Simulation summary

We ran HSE12s on a neutral vacant Ge site (VGe) (site 2 of 2) in orthorhombic Ba2CuGe3 (#69) (24-atom simulation cell) and found that its mean density of states in a window of roughly ±0.4 eV centred on E_F is 0.342 states/eV per atom.
When triclinic O3VZn (#2) is calculated with r²SCAN+rVV10, the largest local spin magnetic moment μ_spin is 0.791 μ_B.
When stannite Cu2GeSe4Zn (#121) is calculated with HSEsol+SOC, the theoretical electronic gap between occupied and empty levels is 0.821 eV.
When Au at the Ti position (AuTi) in Cu3Au-type Pt3Ti (doped with 11.1% gold) is calculated with TM, the mean density of states in a window of roughly ±0.4 eV centred on E_F is 0.447 states/eV per atom.
We ran r²SCAN+D3(BJ) on an isolated sheet of monoclinic HfS8TaV2 (#10) (1L) and found that its average nearest-neighbour interatomic distance is 2.419 Å, its out-of-plane distance between the outermost atoms is 2.946 Å, its a-axis lattice constant is 3.422 Å and its length of lattice vector b is 11.86 Å.
We ran rev-vdW-DF2 on Al substituting for Mo in a sheet of NbMoS4 (under +4% of biaxial strain in its plane, 16.7% Al) and found that its WF is 6.22 eV.
When monoclinic NbO8TiV2 (#6) is calculated with HISS, the largest local spin magnetic moment μ_spin is 1.442 μ_B.
When N at the S position (NS) in a sheet of ordered GaSe0.5S0.5 (substituted fraction x = 1/8) is calculated with DFT (r2SCAN), the E_vac − E_CBM is 5.53 eV.
When the monoclinic Au6Mg2Pd(010) surface (#12) (film thickness 7.9 Å) is calculated with DFT-LDA, the WF is 4.79 eV.
We ran hybrid DFT (HSE06) on a neutral vacant O site (VO) (next to 2 Mn and 2 Nb) in trigonal Mn3Nb6O11 (#164) (40-atom simulation cell) (remark: not the ground state) and found that its theoretical widest gap in the density of states around E_F is 0.925 eV, its theoretical electronic gap between occupied and empty levels is 0.925 eV, its net spin magnetization integrated over the cell is 30 μ_B and its largest local spin magnetic moment μ_spin is 4.413 μ_B.
When Mo substituting for Ga (site 1 of 2) in β-Ga2Se3 (Cc) (1 in 12) is calculated with DD-PBE0, the theoretical widest gap in the density of states around E_F is 1.081 eV, the theoretical electronic gap between occupied and empty levels is 1.081 eV, the net spin magnetization integrated over the cell is 1 μ_B and the largest local spin magnetic moment μ_spin is 0.776 μ_B. Experimentally, undoped Ga2Se3 (β, Cc) has a band gap of 1.98 eV (300 K, indirect, optical absorption).
When Ge at the Al position (GeAl) (4-fold site) in tetragonal AgAl6Ca (#123) (substituted fraction x = 1/24) is calculated with hybrid DFT (HSE06), the mean density of states in a window of roughly ±0.4 eV centred on E_F is 0.221 states/eV per atom.
We ran hybrid DFT (HSE06) on CuSe (Cmcm) and found that its mean density of states in a window of roughly ±0.4 eV centred on E_F is 0.296 states/eV per atom.
We ran DFT (r2SCAN) on the cubic Ni2SnTi(110) surface (#225) (film thickness 8.5 Å) (remark: doubtful) and found that its mean density of states in a window of roughly ±0.2 eV centred on E_F is 0.808 states/eV per atom.
We ran hybrid DFT (HSE06) on a neutral vacant O site (VO) in tetragonal GeHfO4 (#141) (relative to the pure elements, supercell of 36 atoms) and found that its formation energy is 3.84 eV.
When a neutral Te-on-Ti antisite defect (TeTi) in cubic TeTi3 (#223) (32-atom host supercell, Ti-rich regime) is calculated with DFT (PBEsol), the formation energy is 2.21 eV.